First-principles data

Pb2NbO4 (space group I4/mmm) by GGA-PBEsol (remark: without LO-TO splitting) -> highest Γ-point phonon frequency 541 1/cm
RbPH (space group P1) by AM05 -> ΔH_f -0.29 eV/atom
VSr2S4 (space group I4/mmm) by r²SCAN -> calculated band-gap energy 0.00 eV
CdGa2GeAs4 (space group I-42m) by GGA-PBEsol -> lowest optical-branch frequency at the BZ center (negative for an imaginary mode) 55.29 1/cm
Sr3Ta2O3S4 (space group P63) by LDA -> ΔH_f -2.49 eV/atom
SrAl2ZrO6 (space group R32) by r²SCAN -> calculated density 5.343 g/cc, mean nearest-neighbour (NN) spacing 1.958 Å, lattice constant a 5.262 Å, length of lattice vector c 12.78 Å, average nearest-neighbor distance at the 12-coordinate Sr site 2.653 Å
C4H9N5 (space group C2/c), -1% biaxial strain in the (001) plane by LDA -> calculated band-gap energy 5.03 eV
SrCu2O4 (space group I41/a) by HSE -> calculated direct gap E_g,dir 2.251 eV
InNiLa (space group P-62m) by GGA-PBEsol -> ΔH_f -0.49 eV/atom
ScBi3Ru2O9 (space group C2/m), at 20 GPa by GGA-PBEsol -> magnetic moment 0.00 μB/atom
BiOsBa2O6 (space group R-3) by MACE-MPA-0 (machine-learned potential) -> lowest optical-branch frequency at the BZ center (negative for an imaginary mode) 47.18 1/cm
CaRb2Se2O8 (space group R-3m) by SevenNet-l3i5 (machine-learned potential) -> ΔH_f -1.50 eV/atom
CuSrSi (space group P6_3/mmc) by r2SCAN+SOC -> mean atomic volume 22.6 Å3/atom
Cr2VScO6 (space group R3) by MS-PBEl (remark: not the ground state) -> magnetic moment 0.80 μB/atom
FeZnO2 (space group Pmmm) by LDA+U -> magnetic moment 0.00 μB/atom
Hf2ZrTiN4 (space group C2/m) by r²SCAN -> minimum first-shell distance around Zr 2.267 Å, longest Zr–neighbour distance in the first coordination sphere 2.276 Å
CaPd5 (space group F-43m) by GGA-PBEsol -> DOS within ~0.2 eV of E_F 0.699 states/eV per atom
NiCo5NbTa (space group P4/mmm) by PET-OMat-S (machine-learned potential) -> bulk modulus 210 GPa
BiPd2Te3 (space group P-3m1) by SG4 -> ΔH_f -0.35 eV/atom
NpN (space group P6_3mc) by GGA-PBEsol -> lowest optical-branch frequency at the BZ center (negative for an imaginary mode) 45.36 1/cm
OsO2F4 (space group P6_1), +1% biaxial strain in the (0001) plane by r2SCAN+D3(BJ) -> lattice constant a 4.949 Å, length of lattice vector c 27.06 Å, calculated density 5.176 g/cc, mean nearest-neighbour (NN) spacing 1.792 Å, minimum first-shell distance around Os 1.680 Å, longest Os–neighbour distance in the first coordination sphere 1.910 Å
PbGe3Se6 (space group Pm), +6.75% shear strain between [100] and [010] by r2SCAN+rVV10 (remark: doubtful) -> elastic strain energy 8.331 meV per atom
Bi3SbV4O16 (space group P2), +1.6% biaxial strain in the (100) plane by GGA-PBEsol (remark: doubtful: two programs disagree under PBEsol) -> reciprocal of the direction-averaged inverse hole effective mass 1.316 m0
YWN3 (space group Pmc21) by GGA-PBEsol -> median photon energy of the optical transitions 4.865 eV
ZnRbCsH4 (space group Cmcm) by r²SCAN -> mean atomic volume 17.4 Å3/atom
AlLaO (space group P4/nmm), +2% biaxial strain in the (001) plane by PET-OMat-S (machine-learned potential) -> elastic strain energy 5.611 meV per atom, mean in-plane stress (negative in compression) 1.909 GPa
Bi2PbS4 (space group R-3m), -3% biaxial strain in the (0001) plane by r2SCAN+rVV10 -> out-of-plane strain normal to (0001) 3.183 %
Sn3Ag4Ba2P (space group P-4m2), +4.5% shear strain between [110] and [001] by r²SCAN -> mean nearest-neighbour (NN) spacing 2.912 Å, minimum first-shell distance around Ag 2.724 Å, longest Ag–neighbour distance in the first coordination sphere 2.807 Å
Ru2O2I3Br (space group C2) by rev-vdW-DF2 -> ΔH_f -0.72 eV/atom
Rb2LaLuTe4 (space group P2/m) by vdW-DF-cx -> calculated band-gap energy 1.31 eV
FeGa2 (space group P4/mmm) by GGA-PBEsol (remark: not the ground state; doubtful) -> ΔH_f -0.23 eV/atom
Sc2V3Fe (space group P63/mmc) by r²SCAN -> lowest optical-branch frequency at the BZ center (negative for an imaginary mode) -79.11 1/cm